| Crystal | System | Theory | Remark | Aluminum 2p binding energy minus its average over the interior of the amorphous Al$_{2}$O$_{3}$ lacking the defect [eV] |
|---|---|---|---|---|
| Al$_{2}$O$_{3}$ on the cation-terminated (001) face of In$_{0.5}$Ga$_{0.5}$As | Al atom (bonded to 4 O at 1.71 to 1.81 Å; 1.9 Å from the defect's centre; 1.9 Å into the amorphous Al2O3 from the interface) at an O vacancy (charge +2; at the interface) in a stack | r2SCAN ΔSCF on HSE06 geometries | atoms' shifts narrowly missed their lab check; one small model of the interface; the alloy is an ordered stand-in; the frozen core made Al's shifts 12% off in test molecules | 0.27 |